With HSE, we obtain for C15b HfNi5 a density of states within about 0.4 eV of the Fermi energy of 0.338 states/eV per atom, a spin polarization near the Fermi level of -21.30 % and a maximum local spin moment of 0.975 μ_B. With GGA-PBEsol, we obtain for the (110) surface plane of intermetallic NbRu2RhAl2 (P4mm) (6.5 Å slab) a work function φ of 4.7 eV. Calculations on WMoRu5Ag (Amm2) with r2SCAN+D3(BJ)-ATM yield a V/N of 14 Å³ per atom. Calculations on CaF2 (Fm-3m) with LDA yield a calculated E_gap of 6.9 eV. When CaF2 (Fm-3m) is measured, the band gap is 12.0 eV (298 K). Calculations on ZrNb3C2N2 (P4/mmm) with GGA-PBEsol yield a density of states within about 0.4 eV of the Fermi energy of 0.387 states/eV per atom. Calculations on manganese bismuth oxide (MnBiO4) (I41/amd) with GGA-PBEsol yield a maximum local spin moment of 1.506 μ_B. With r²SCAN, we obtain for the (10-10) surface of In2GaN3 (P-3m1) (11.1 Å film) an average distance from each atom to its closest neighbor of 2.145 Å, a geometric slab thickness excluding atomic radii of 10.24 Å and a smallest interatomic separation of 1.940 Å. With r2SCAN+D3(BJ)-ATM, we obtain for BaTa2O6 (C2/m) a V/N of 16 Å³ per atom. With r²SCAN, we obtain for intermetallic FeCo4 (P-3m1) a density of states within about 0.2 eV of the Fermi energy of 0.599 states/eV per atom, a spin polarization near the Fermi level of -58.17 % and a maximum local spin moment of 2.844 μ_B. Calculations on Li3Tl12SF14 (P1) with GGA-PBEsol yield a unit-cell edge length a of 9.114 Å, a b of 9.115 Å and a c lattice constant of 9.144 Å. With LDA, we obtain for Ga8Te3Se5 (Cm) (remark: doubtful: it includes the strain energy of another functional's geometry) a formation energy per atom of -0.5 eV atom⁻¹. Calculations on a neutral Ta_Ni center in intermetallic Ti2TaNi2Al5 (P4/mbm) (40-atom simulation cell, with respect to the elemental phases) with HSE (remark: doubtful: it includes the strain energy of another functional's geometry) yield a formation enthalpy of 2.6 eV.